At the r2SCAN level, As$_2$InO$_8$Y (#119) (at a temperature of 600 K) shows a phonon thermal conductivity in the a direction inside one 100 nm grain of 2.3 W/mK, an intragranular κ$_{lat}$ along the b axis (grain size 100 nm) of 2.3 W/mK and a lattice thermal conductivity κ$_L$ of an individual 100 nm crystallite along the c axis of 3.1 W/mK.
At the r2SCAN level, MgTiIrAl (F-43m) (at 300 K) shows a κ$_L$ of 11 W/mK, a monoisotopic lattice thermal conductivity of 11 W/mK, a lattice thermal conductivity κ$_L$ for 100 nm grains of 6.8 W/mK, a thermal diffusivity due to phonons of 4.5 mm²/s, an isochoric heat capacity Cv of 2.44 MJ/(m³ K) and a heat-capacity-weighted anharmonic phonon linewidth as a percentage of frequency of 1.0.
At the r2SCAN+U level, F$_6$Fe$_2$Mn (#136) shows an rms atomic displacement of manganese per Cartesian direction at 0 K of 0.045 Å, an rms atomic displacement of iron per Cartesian direction at 0 K of 0.043 Å and an rms atomic displacement of fluorine per Cartesian direction at 0 K of 0.066 Å.
At the r2SCAN level, AlCNb$_2$ MAX phase (#194) shows a TCR at 300 K of 0.42 % per K, a resistivity ρ at T = 77 K of 1.6 uOhm cm, a 8 nm wire resistivity at 300 K along the best of three axes of 21 uOhm cm, a current-weighted average electron MFP ⟨ℓ⟩ at 300 K of 8.8 nm, a Drude relaxation time at 300 K of 13 fs and an electronic contribution to the thermal conductivity at 300 K (Wiedemann–Franz law) of 45 W/mK.
According to PBEsol on HSE06 bands, electrons in CaF2 (Fm-3m) has a drift mobility at 300 K of 36 cm² V⁻¹ s⁻¹, a weighted carrier mobility at 300 K of 15 cm² V⁻¹ s⁻¹, a D(300 K) of 0.93 cm²/s, a τ$_m$(300 K) of 12 fs, an acoustic phonon contribution to resistivity (to the nearest 5%) of 0.00 and a m*$_{cond}$(300 K) of 0.57 m_e.
At the r2SCAN + SOC level, AlBiNi$_2$Zr$_2$ (#122) (remark: The undoped crystal's own electrons and holes change the coefficient by 10 μV/K or more up to 10¹⁹ per cm³ at 600 K and up to 10²⁰ at 900 K, and the second set's often at heavier doping and lower temperature too. Those values, of which some even have their sign reversed, hang on the gap, and on giving electrons and holes the same relaxation time. HSE06 gives these bands a gap of 0.68 eV) shows a Seebeck coefficient α at 600 K without doping of -390 uV/K and a Seebeck coefficient α at 900 K without doping of -313 uV/K.
According to HSE06 + SOC, MgSe$_7$Y$_4$ (#8) has a relaxation-time-normalized electrical conductivity of the undoped crystal along its most conductive axis at 600 K of 1.5e-05 ×10¹⁸ per Ω m s, a relaxation-time-normalized electrical conductivity of the undoped crystal along its most conductive axis at 900 K of 0.0020 ×10¹⁸ per Ω m s, a relaxation-time-normalized conductivity at 600 K (undoped, second-highest principal value) of 1.3e-05 ×10¹⁸ per Ω m s, a relaxation-time-normalized conductivity at 900 K (undoped, second-highest principal value) of 0.0015 ×10¹⁸ per Ω m s, a σ$_3$/τ (undoped, 600 K) of 9.7e-06 ×10¹⁸ per Ω m s and a σ$_3$/τ (undoped, 900 K) of 0.0012 ×10¹⁸ per Ω m s.
According to r2SCAN, LiNSr (#131) (at a temperature of 600 K) has a κ$_L$ of 5.7 W/mK, a monoisotopic lattice thermal conductivity of 5.8 W/mK, a lattice thermal conductivity κ$_L$ for 100 nm grains of 4.8 W/mK, a thermal diffusivity due to phonons of 2.6 mm²/s, an isochoric heat capacity Cv of 2.19 MJ/(m³ K) and a heat-capacity-weighted anharmonic phonon linewidth as a percentage of frequency of 4.4.
According to HSE06 + SOC, electrons as charge carriers in BaMgO$_8$Si$_2$Sr$_2$ (#164) has a thermopower S with 1e+18 carriers/cm³ at 300 K of -380 uV/K, a thermopower S with 1e+19 carriers/cm³ at 300 K of -191 uV/K and a thermopower S with 1e+20 carriers/cm³ at 300 K of -57 uV/K.
At the r2SCAN + SOC level, free holes in RbLaS2 (R-3m) shows a thermopower S with 1e+18 carriers/cm³ at 600 K of 797 uV/K, a thermopower S with 1e+19 carriers/cm³ at 600 K of 599 uV/K, a thermopower S with 1e+20 carriers/cm³ at 600 K of 404 uV/K and a thermopower S with 1e+21 carriers/cm³ at 600 K of 224 uV/K.
According to r2SCAN, La$_2$S$_5$Zr (#62) (at a temperature of 300 K) has a phonon frequency below which 50% of the heat is carried for a grain size of 100 nm of 55 cm-1 and a phonon frequency below which 90% of the heat is carried for a grain size of 100 nm of 146 cm-1.
At the r2SCAN level, AgO$_6$ScSi$_2$ (#15) (at a temperature of 300 K) shows a κ$_{lat}$ (a axis) of 2.6 W/mK, a lattice thermal conductivity along [010] of 2.2 W/mK and a κ$_{ph}$ ∥ c of 4.6 W/mK.
According to r2SCAN, Na$_2$PtSe$_2$ (#36) has a largest ω$_{LO}$ among the polar modes of 234 cm-1.
According to r2SCAN, LaMoN3 (Ama2) (remark: has imaginary modes) has a frequency of the most unstable phonon mode of -18 cm-1, a phonon cutoff frequency of 956 cm-1 and an ω$_{LO}$,max at Γ of 956 cm-1.
According to PBEsol + SOC, Ca2Au6Ge3 (P-62m) has a TCR at 300 K of 0.34 % per K, a resistivity ρ at T = 77 K of 12 uOhm cm, a 8 nm wire resistivity at 300 K along the best of three axes of 37 uOhm cm, a current-weighted average electron MFP ⟨ℓ⟩ at 300 K of 5.1 nm, a Drude relaxation time at 300 K of 7.3 fs and an electronic contribution to the thermal conductivity at 300 K (Wiedemann–Franz law) of 13 W/mK.
At the r2SCAN level, Ba3YRu2O9 (P63/mmc) shows an rms vibrational amplitude of barium in the c direction at 298 K of 0.101 Å, a root-mean-square displacement of barium perpendicular to the c axis at 298 K of 0.088 Å, an rms vibrational amplitude of yttrium in the c direction at 298 K of 0.059 Å, a root-mean-square displacement of yttrium perpendicular to the c axis at 298 K of 0.063 Å, an rms vibrational amplitude of ruthenium in the c direction at 298 K of 0.057 Å and a root-mean-square displacement of ruthenium perpendicular to the c axis at 298 K of 0.058 Å.